reaction Ti(N(CH3)2)2Cl* + Al(CH3)2Cl2* → Ti(N(CH3)2)2(CH3)Cl* + Al(CH3)Cl2* on Al-terminated γ-TiAl(110)
functional: optB88-vdW//rev-vdW-DF2
remark: the same calculation in rev-vdW-DF2 missed its lab check; the program warned about an electronic state; close to its periodic image, so may depend on the cell's size; only an estimate, as no saddle converged
activation barrier from the separately adsorbed reactants: 1.25 eV

WSi2 (I4/mmm), free-standing 1.06 nm diameter [100] nanowire, 21 atoms per repeat, as W7Si14, 300 K, current along the wire
functional: PBEsol on rescaled r2SCAN geometries
remark: not checked against measurements; functionals differ widely on its moments; its moments gain little, and may vanish with more k-points
ballistic conductance (Fermi level shifted by -0.2 eV): 6.88 G₀
ballistic conductance (Fermi level shifted by -0.1 eV): 6.16 G₀
ballistic conductance (Fermi level shifted by +0.1 eV): 4.50 G₀
ballistic conductance (Fermi level shifted by +0.2 eV): 6.72 G₀

LiIr (P-6m2), Fuchs–Sondheimer p = 0, no grain-boundary scattering, averaged over orientations
functional: RPBE + a Boltzmann size-effect model
remark: not checked against measurements; its bulk resistivity comes from a calculation that missed its lab check
thin-film resistivity at 295 K (5 nm thick): 892 μΩ cm
thin-film resistivity at 295 K (10 nm thick): 649 μΩ cm
thin-film resistivity at 295 K (20 nm thick): 521 μΩ cm
thin-film resistivity at 295 K (50 nm thick): 447 μΩ cm

gas-phase reaction C6H5NH2 + Si(NH2)4 → NH3 + Si(NH2)3(NHC6H5), second reactant: a molecular model of an amino group; surface modeled: silicon nitride
functional: transition-state theory with Eckart tunneling on ωB97M-V//ωB97X-D3(BJ)
remark: not checked against measurements
log10 of the reaction probability per collision (100 °C, high-pressure limit): -21.7
log10 of the reaction probability per collision (200 °C, high-pressure limit): -18.4
log10 of the reaction probability per collision (300 °C, high-pressure limit): -16.3
log10 of the reaction probability per collision (400 °C, high-pressure limit): -14.8

gas-phase abstraction from ScCl3 by atomic hydrogen to form ScCl2 and HCl
functional: transition-state theory with Eckart tunneling on PW6B95-D3(BJ)//ωB97X-D3(BJ)
remark: not checked against measurements; in ωB97M-V at 300 °C it's limited by the products' separation, so only an upper bound; overstated, as the saddle lies below the reactants
log10 of the rate constant in cm³ molecule⁻¹ s⁻¹ (100 °C, high-pressure limit): -17.3
log10 of the rate constant in cm³ molecule⁻¹ s⁻¹ (200 °C, high-pressure limit): -15.3
log10 of the rate constant in cm³ molecule⁻¹ s⁻¹ (300 °C, high-pressure limit): -14.0
log10 of the rate constant in cm³ molecule⁻¹ s⁻¹ (400 °C, high-pressure limit): -13.1

a-TiO2 with an OH site density of 4.1 sites/nm², reaction OH* + aniline → NHPh* + H2O, at a gas pressure of 10 Pa, in a 1.46 nm² simulation cell
functional: transition-state theory on HSE06-D3(BJ)//r2SCAN+rVV10
remark: r2SCAN+rVV10 missed its lab check on sticking probabilities; one patch of a glass that a learned potential made
Arrhenius activation energy of the reaction from the adsorbed state (250 °C): 0.95 eV
log10 of the rate constant of the reaction from the adsorbed state in s⁻¹ (250 °C): 3.4
log10 of the reverse rate constant in s⁻¹ (250 °C): 7.5
log10 of the reaction probability per collision (250 °C): -1.8

amorphous InGaZnO4, O atom (bonded to 2 Ga and 1 Zn; 1.69 Å from the defect) at interstitial H (charge -1; as a hydroxyl; nearest metals Zn at 2.4 Å, Zn at 2.4 Å, Zn at 2.5 Å, In at 2.7 Å and Ga at 2.8 Å)
functional: r²SCAN
remark: not checked against measurements; a learned potential made the glass; metals trap two of the electrons, and in HSE06 such forms are almost never as stable as charge +1; includes a lasting rearrangement of the glass; without the cell's charged background, about 0.2 eV higher per unit of positive charge; with the core hole its sign may differ
initial-state O 1s binding-energy shift (relative to its element's mean in the defect-free film): 0.12 eV
initial-state O 1s binding-energy shift (relative to the same atom without the defect): 0.05 eV

gaseous C2H5F, name: fluoroethane
functional: binary-encounter-Bethe (BEB) theory on Hartree-Fock orbitals with an ωB97M-V threshold
remark: its ionization threshold is unsure
peak total electron-impact ionization cross section: 6.14 Å²

a-In-Ga-O (cation ratio In:Ga = 3:1), In atom (bonded to 6 O; 3.93 Å from the defect) at interstitial H (charge +1; as a hydroxyl; nearest metals In at 2.6 Å, In at 2.7 Å, In at 2.8 Å, Ga at 2.9 Å and In at 3.5 Å)
functional: LAK on r2SCAN geometries
remark: such values missed their lab check, which had only other elements; a learned potential made the glass
quadrupole coupling C_Q of ¹¹⁵In: -234 MHz

a-SiO2 (4.1 Si-CH3/nm²), etch step (*O)3Si(CH3) + HF(g) → (*O)2SiF(CH3) + *OH (HF breaking the Si-O back bond), Si center with bond distances of 1.61, 1.64 and 1.66 Å to O and 1.84 Å to C before reaction, 1.66 Å bond cleaved, 1.45 nm² simulation cell
functional: r2SCAN+rVV10
remark: one patch of a glass that a learned potential made; one site of one small amorphous model; charges from the smooth valence density
total Bader charge of the atoms that came from the gas (at the transition state): -0.11 e

CH2NCH2(ads) on β-Mo2N(001) (Mo/N-term.)
functional: r2SCAN+rVV10//rev-vdW-DF2
remark: the same calculation in rev-vdW-DF2 missed its lab check; the program warned about an electronic state
formation energy (against CH4(g), NH3(g) and H2(g)): 1.16 eV

B in place of one Si atom in the top plane of the Si-terminated C54-TiSi2(111) surface, axes a < b < c
functional: BEEF-vdW on rescaled rev-vdW-DF2 geometries
remark: the same calculation in rev-vdW-DF2 missed its lab check on pure metals; the clean surface is partly reconstructed
substitution energy (B taken from gaseous BH3 minus 3/2 H2, Si returned to solid Si): -0.11 eV
segregation energy (from the like site 4.4 Å deep, negative if this site is favored): -0.62 eV